Calculated properties

Calculations on a Ti$_{2}$Ag(101) slab in I4/mmm, tetragonal (8.4 Å film) with LDA yield a calculated band gap of 0.00 eV.

Calculations on BaScAuTe$_{3}$ in P2$_{1}$/m, monoclinic with LDA (remark: doubtful: the gap is so narrow that the bands may be crossed or inverted) yield a calculated band gap of 0.05 eV.

Calculations on a HfTaGaC(10-10) slab in P-3m1, trigonal (13.7 Å film) with HSE06 yield a calculated band gap of 0.00 eV.

With HSE06, we obtain for Mg$_{3}$ZnIn in C2/m, monoclinic a calculated band gap of 0.00 eV.

With HSE12, we obtain for a free-standing 2D crystal of IrSnS$_{4}$ in C2/m, monoclinic (2 layers) a calculated band gap of 0.00 eV.

With PBEsol, we obtain for a HfW$_{3}$C$_{4}$(010) slab in C2/m, monoclinic (7.8 Å film) a calculated band gap of 0.00 eV.

With GAM, we obtain for a (100)-cut slab of ScCoC$_{2}$ (about 12 Å thick, with Ir for the outermost Co) a calculated band gap of 0.00 eV.

Calculations on Zn$_{4}$P$_{2}$BrCl in I-4, tetragonal with HSE06 yield a calculated band gap of 2.78 eV.

With PBEsol, we obtain for a (010)-cut slab of Sr$_{3}$Al$_{2}$Ge$_{2}$ (about 7 Å thick) a calculated band gap of 0.00 eV.

With r²SCAN+SOC, we obtain for TiV$_{5}$W$_{6}$ in Immm, orthorhombic a calculated band gap of 0.00 eV.

Calculations on Cs$_{2}$NaTiBr$_{6}$ in Fm-3m, cubic with LDA yield a calculated band gap of 0.00 eV.

Calculations on the (110) surface of Y5IrZn4 in P4/mmm (4.9 Å film) with LDA yield a calculated band gap of 0.00 eV.

With HSE06, we obtain for a TaRh$_{2}$Al(100) slab in I4/mmm, tetragonal (6.1 Å film) a calculated band gap of 0.00 eV.

Calculations on Sc$_{3}$In$_{2}$Se$_{6}$ in C2/m, monoclinic with HSE06 yield a calculated band gap of 0.00 eV.

Calculations on MnFe$_{2}$Ni$_{4}$Ga in Amm2, orthorhombic with PBEsol+DMFT yield a calculated band gap of 0.00 eV.

With HSE06, we obtain for a ZnP$_{2}$(010) slab in Pna2$_{1}$, orthorhombic (7.6 Å film) a calculated band gap of 0.00 eV. As measured, bulk ZnP2 (β) has a band gap of 1.6 eV (single crystal, direct, forbidden transition, E perpendicular to c, optical absorption).